Computed values

Q: What does r2SCAN give for monoclinic W7Mo5 in C2/m, no. 12?
A: The volume per atom is 15.8 Å^3/atom.

Task: estimate the mBEEF result for a Cs dopant on a K site (CsK) in a sheet of KOsOCl4 (on 1 of 4 sublattice sites) (remark: doubtful).
Answer: cell spin magnetic moment 2.667 Bohr magnetons

Task: estimate the HSEsol result for trigonal RbLiRuF6 in P312, no. 149.
Answer: magnetic moment per atom 0.22 μB/atom

Q: What does PBEsol give for the rhombohedral Sr2AuAl (11-20) surface in R3m, no. 160 (d_slab = 4.5 Å)?
A: The E_surf is 0.66 J m-2.

Task: estimate the MACE-MPA-0 (machine-learned potential) result for trigonal RbTlZn2Sb2 in P-3m1, no. 164.
Answer: lowest optical-branch frequency at the BZ center (negative for an imaginary mode) 39.16 cm^-1

Task: estimate the r²SCAN+SOC result for monoclinic Pt2Ag3 in P2/m, no. 10.
Answer: density of electronic states g(E) within roughly 0.4 eV on either side of the Fermi level 0.478 states/eV per atom

Task: estimate the r²SCANh result for a neutral B vacancy (site 1 of 2) in InAl3B2P6 in P3m1 (36-atom cell) (remark: doubtful: the moment doesn't fit the electron count, so bands are partly filled on this k-mesh).
Answer: calculated widest gap in the density of states around E_F 0.335 eV, calculated energy gap between occupied and unoccupied states 0.000 eV, cell spin magnetic moment 2 Bohr magnetons and maximum atom-resolved spin moment 0.308 Bohr magnetons

Q: What does r2SCAN give for a neutral Al vacancy (site 3 of 3) in InGaAl3N5 in Cm (30-atom cell)?
A: The cell spin magnetic moment is 3 Bohr magnetons and the maximum atom-resolved spin moment is 0.575 Bohr magnetons.

Task: estimate the r²SCAN+D3(BJ) result for orthorhombic WCl3Br in Immm, no. 71.
Answer: calculated widest gap in the density of states around E_F 1.018 eV and calculated energy gap between occupied and unoccupied states 0.377 eV

Task: estimate the r2SCAN result for the (100) surface of Tc2P3 in C2/m (10.2 Å film).
Answer: electron work function 5.20 eV

Task: estimate the optB88-vdW result for a H dopant on an O site (HO) (4-fold site) in orthorhombic Zr3GeO8 in Fmm2, no. 42 (on 1 of 16 sublattice sites) (remark: doubtful: it includes the strain energy of another functional's geometry).
Answer: substitution energy E_sub 5.31 eV

Q: What does MS-B86bl give for a Na dopant on a Ge site (NaGe) in tetragonal GeS2 in I-42d, no. 122 (on 1 of 10 sublattice sites)?
A: The cell spin magnetic moment is 0.999 Bohr magnetons and the maximum atom-resolved spin moment is 0.323 Bohr magnetons.

Q: What does r²SCAN+D4 give for the (010) surface of GaAl4P4As in Cm (5.8 Å film)?
A: The EA is 5.04 eV.

Q: What does HSE06 give for hexagonal TaW3N4 in P-6m2, no. 187?
A: The density of electronic states g(E) within roughly 0.4 eV on either side of the Fermi level is 0.364 states/eV per atom.

Task: estimate the MACE-MPA-0 (machine-learned potential) result for the tetragonal Rh2In2Sn (100) surface in P4/mbm, no. 127 (d_slab = 10.6 Å).
Answer: E_surf 0.81 J m-2

Task: estimate the HSE06 result for the (001) surface of BaAuGa2 in Cmcm (7.2 Å film).
Answer: electron work function 2.98 eV

Task: estimate the LDA result for a neutral O interstitial in Ca2Ir2GaSi in P4mm (24-atom cell, from the pure elements) (remark: doubtful: it includes the strain energy of another functional's geometry).
Answer: defect formation energy -5.26 eV

Task: estimate the PBEsol result for tetragonal Y2Sb4O8BrCl in I4/mmm, no. 139.
Answer: θ_D from the mean sound velocity 373.1 K

Task: estimate the vdW-DF2 result for tetragonal K2MnCl4Br2 in I4/mmm, no. 139.
Answer: CBM effective mass 0.76 m₀

Q: What does PBEsol give for cubic RhCoAl2 in Fm-3m, no. 225?
A: The density of electronic states g(E) within roughly 0.2 eV on either side of the Fermi level is 0.392 states/eV per atom, the Fermi-surface average of v_F is 3.798 10⁵ m/s, the G_Hill is 100.8 GPa, the aggregate Young's modulus Y (VRH) is 259.1 GPa, the single-crystal elastic constant C11 is 296.2 GPa and the single-crystal elastic constant C12 is 153.7 GPa.

Q: What does r2SCAN give for InMnGaF6 in P312?
A: The volume per atom is 16.5 Å^3/atom.

Q: What does PBEsol give for honeycomb layered Na3SbCo2O6?
A: The lowest optical-branch frequency at the BZ center (negative for an imaginary mode) is 149.0 cm^-1.

Task: estimate the BEEF-vdW result for ScCuIn in P63/mmc (remark: doubtful: it includes the strain energy of another functional's geometry).
Answer: ΔH_f -0.28 eV per atom

Q: What does RS-DDH give for a Ti dopant on a Pb site (TiPb) in rock-salt PbSe in Fm-3m, no. 225 (on 1 of 16 sublattice sites) (remark: doubtful)?
A: The cell spin magnetic moment is 2 Bohr magnetons and the maximum atom-resolved spin moment is 1.465 Bohr magnetons.

Task: estimate the LDA result for the (110) surface of CrGeO4 in I41md (4.4 Å film) (remark: doubtful: it includes the strain energy of another functional's geometry).
Answer: E_surf 1.50 J m-2

Q: What does PBEsol+D3(BJ) give for orthorhombic KHS in Cmcm, no. 63?
A: The calculated widest gap in the density of states around E_F is 3.003 eV and the calculated energy gap between occupied and unoccupied states is 3.003 eV.

Q: What does PBEsol give for a neutral Ru vacancy in Mo2RuAl5 in P4/mmm (32-atom cell, from the pure elements)?
A: The defect formation energy is 0.41 eV.

Task: estimate the vdW-DF3-opt2 result for a Sc dopant on an Al site (ScAl) (site 1 of 5) in trigonal Ga3Al5N7P in P3m1, no. 156 (on 1 of 15 sublattice sites) (remark: doubtful: it includes the strain energy of another functional's geometry).
Answer: substitution energy E_sub -0.45 eV

Task: estimate the HSE06 result for the (001) surface of TiTa2Ge6 in C222 (6.7 Å film) (remark: doubtful: it includes the strain energy of another functional's geometry).
Answer: E_surf 2.14 J m-2

Q: What does r2SCAN give for a slab cut parallel to the (110) plane of MgTiZn2 (thickness ≈ 9 Å, Ag substituted for the outermost Mg) (remark: doubtful)?
A: The magnetic moment per atom is 0.13 μB/atom.

Q: What does rVV10+U give for a two-dimensional structure of monoclinic USbAsO6 in Cm, no. 8 (2-layer slab) (remark: doubtful)?
A: The EA is 3.57 eV.

Task: estimate the HISS result for Ba3Ga3Si2TaO14 in P321.
Answer: calculated widest gap in the density of states around E_F 6.696 eV and calculated energy gap between occupied and unoccupied states 6.696 eV